DFT results

| Crystal | Space group | System | Theory | (3+/2+) charge transition level above the VBM [eV] | (3+/2+) charge transition level below the CBM [eV] | (2+/+) charge transition level above the VBM [eV] | (2+/+) charge transition level below the CBM [eV] | (+/-) charge transition level above the VBM [eV] | (+/-) charge transition level below the CBM [eV] |
|---|---|---|---|---|---|---|---|---|---|
| LaSeF | P63/mmc | S-on-F substitution | r2SCAN with HSE06 band edges | 0.17 | 2.46 | 0.34 | 2.28 | 1.31 | 1.31 |